Within HSE06 ΔSCF on r2SCAN+rVV10 geometries, an F atom (bonded to Si; accepting an H bond from N) of intact adsorbed SiF4 on aminated monoclinic HfO2(001), with 3.8 bridging NH2 and 3.8 bridging OH per nm² (coverage 0.95 per nm²) (remark: its lab check passed, but had no case like this; the surface is metastable, as it has a lower form) is found to have a BE(F 1s) relative to E_vac of the surface prior to adsorption (single-line experimental calibration) of 690.78 eV. Within PBEsol ΔSCF on r2SCAN+rVV10 geometries, an F atom (in C5HF6O2, which has no bond to the surface; bonded to C; one of 6 alike) of reacted hexafluoroacetylacetone (enol) (split into C5HF6O2 (with no bond to the surface) and H (on N)) on NH₂/NH₃-terminated GaN(0001) (3:1, one adsorbate on each top Ga atom) (coverage 0.95 per nm²) (remark: its lab check passed, but had no case like this; the slab has an unscreened polarization field; the slab's own field lowers the top's lines by roughly 0.2 eV against the substrate's; other products may be lower) is found to have a BE(F 1s) relative to E_vac of the surface prior to adsorption (single-line experimental calibration) of 692.06 eV. Within r2SCAN ΔSCF on r2SCAN+rVV10 geometries, an F atom (in C2H6FSi; bonded to Si, and to Mo of the surface) of reacted SiMe3F (split into C2H6FSi (on Mo) and CH3 (on Mo)) on bare Mo(110) surface (coverage 0.89 per nm²) (remark: its lab check passed, but had no case like this; other products may be lower) is found to have a BE(F 1s) relative to the Fermi edge with single-line experimental calibration of 685.55 eV. An F atom (bonded to Ga of the surface) of reacted F2 (split into F (on As) and F (on Ga)) on bare GaAs(110) (coverage 0.74 per nm²) was studied in HSE06 ΔSCF on r2SCAN+rVV10 geometries (remark: its lab check passed, but had no case like this; other products may be lower), where its BE(F 1s) relative to E_vac of the surface prior to adsorption (single-line experimental calibration) equals 688.04 eV. An F atom (bonded to B; one of 3 alike) of intact adsorbed BF3 on Si₀.₅Ge₀.₅(100) passivated with OH on the Si end and H on the Ge end of every dimer, switching sides from one dimer to the next in the row (coverage 0.82 per nm²) was studied in r2SCAN ΔSCF on r2SCAN+rVV10 geometries (remark: its lab check passed, but had no case like this; one random arrangement of the alloy), where its BE(F 1s) relative to E_vac of the surface prior to adsorption (single-line experimental calibration) equals 690.67 eV. Within PBEsol ΔSCF on r2SCAN+rVV10 geometries, an F atom (in BF2; bonded to B) of reacted BF3 (split into BF2 (on N and Si) and F (on Si)) on bare β-Si3N4(0001) (coverage 0.67 per nm²) (remark: its lab check passed, but had no case like this; the surface is metastable, as it has a lower form; other products may be lower) is found to have a BE(F 1s) relative to E_vac of the surface prior to adsorption (single-line experimental calibration) of 693.71 eV. Within PBEsol ΔSCF on r2SCAN+rVV10 geometries, an F atom (bonded to C, and to Mg of the surface) of intact adsorbed hexafluoroacetylacetone (enol) on bare MgO(100) (coverage 0.71 per nm²) (remark: its lab check passed, but had no case like this; at best metastable, as a reacted form is lower; a bond of the surface opens) is found to have a BE(F 1s) relative to E_vac of the surface prior to adsorption (single-line experimental calibration) of 692.78 eV.